DFT results

Crystal  Case  Method  Remark  Result
aq. HO₂⁻ oxidation of SiH₂(SiH₃)-SiH₃ (Si-Si bond, Si cluster model)  1 mol L⁻¹ etchant, stepwise oxidation mechanism, no extra explicit waters  ωB97M-V/C-PCM//B3LYP-D4  this method missed its lab check; with so few waters the barrier may be far off  activation free energy at 25 °C (largest rise from the reactants or any earlier minimum) 37.5 kJ mol⁻¹; decadic logarithm of the Eyring–Polanyi rate per bond in s⁻¹ at 25 °C with etchant at 1 mol dm⁻³ 6.2
amorphous indium-zinc oxide (2:1 In:Zn)  O atom (neighbours Zn at 2.07 Å (which has 4 O), In at 2.12 Å (5 O), In at 2.14 Å (6 O), In at 2.15 Å (5 O)), pristine, quenched model 4, 1 eV broadening, energies calibrated against the measured ZnO peak  r2SCAN with a full core hole  such values missed their lab check; a learned potential made the glass  onset energy of the oxygen K-edge NEXAFS spectrum at the 0.25 Mb level 531.62 eV; centre of gravity of the oxygen K-edge X-ray absorption spectrum over 528–548 eV 538.37 eV; 1st peak energy in O K-XANES (of 2 peaks) 532.9 eV; energy of the 2nd of 2 maxima in the oxygen K-edge X-ray absorption spectrum 538.0 eV
w-AlN  calcium-carbon pair (Ca_Al–C_N), lowest formation energy configuration for each q  HSE06  not checked against measurements  relaxation volume at charge -1, Fermi level at the top of the valence band 15.9 Å^3; relaxation volume (charge state -1, electron reservoir at the CBM) 8.9 Å^3; gradient of formation energy against tensile biaxial strain, (001) plane, charge -1, p-type limit (EF at VBM) -515 meV/%; strain coefficient of the formation energy for uniaxial stress along [100], tension positive, charge state q = -1, EF = VBM -183 meV/%
gas-phase reaction MoH2Cp2 + Si(OCH3)(OSiH3)3 → MoH(OSi(OSiH3)3)Cp2 + CH4  second reactant: a molecular model of a methoxy group; surface modeled: silica  ωB97M-V//ωB97X-D3(BJ)  not checked against measurements  TS enthalpy at 298 K relative to separated reactants (singlet pathway, step 2 of 2) 74.1 kJ mol⁻¹